Compound, Theory, Remark, Work of cleaving the perfect crystal on the boundary's planes [J/m²]
the Σ37 (43-70)[0001] symmetric tilt grain boundary in hcp Ru, r2SCAN meta-GGA, not checked against measurements, 7.00
[12̄10](101̄4) STGB of hcp Hf, r2SCAN meta-GGA, not checked against measurements, 4.14
Σ11 (332)[1-10] symmetric tilt grain boundary in rock-salt ZrN, r2SCAN meta-GGA, not checked against measurements, 5.29
the Σ7 (41-50) twin boundary in WC-type TaN, r2SCAN meta-GGA, not checked against measurements, 6.55
Σ7 (41-50)[0001] symmetric tilt grain boundary in hcp Zr, r2SCAN meta-GGA, not checked against measurements, 3.72
(211) twin boundary in rutile TiO2, r2SCAN meta-GGA, not checked against measurements, 2.41
Σ7 (312) twin boundary in B20 CoSi, r2SCAN meta-GGA, not checked against measurements, 4.72
the Σ41 (338)[1-10] symmetric tilt grain boundary in bcc Ta, r2SCAN meta-GGA, not checked against measurements, 5.86
Σ3 [11̄0] (221̄)/(001) ATGB in rocksalt HfN, r2SCAN meta-GGA, not checked against measurements, 4.11
Σ59 (553)[1-10] symmetric tilt grain boundary in diamond-cubic Ge, r2SCAN meta-GGA, not checked against measurements, 2.49
Σ83 (119)[1-10] symmetric tilt grain boundary in rock-salt TiC, r2SCAN meta-GGA, not checked against measurements, 5.11
Σ7 (321)[-111] symmetric tilt grain boundary in bcc Fe, r2SCAN meta-GGA, not checked against measurements, 5.21
Σ51 [11̄0](551) symmetrical tilt grain boundary in face-centered cubic gold, r2SCAN meta-GGA, not checked against measurements, 2.09
Σ25 (430)[001] symmetric tilt grain boundary in rock-salt MgO, r2SCAN meta-GGA, not checked against measurements, 4.40
(314̄1) twin interface in Ti (hcp), r2SCAN meta-GGA, not checked against measurements, 4.19
the (101)[010] symmetric tilt grain boundary in β-Sn, r2SCAN meta-GGA, not checked against measurements, 0.88
(221) twin boundary in MnP-type NiSi, r2SCAN meta-GGA, not checked against measurements, 3.84
Σ3 (557̄)/(1̄1̄3)[11̄0] asymmetric tilt boundary in a diamond-cubic C bicrystal, r2SCAN meta-GGA, not checked against measurements, 11.70
monoclinic HfO₂ with a (2̄12) twin boundary, r2SCAN meta-GGA, not checked against measurements, 3.31
the Σ57 (871)[-111] symmetric tilt grain boundary in fcc Al, r2SCAN meta-GGA, not checked against measurements, 2.25
Σ85 (760)[001] symmetric tilt grain boundary in fcc Rh, r2SCAN meta-GGA, not checked against measurements, 5.36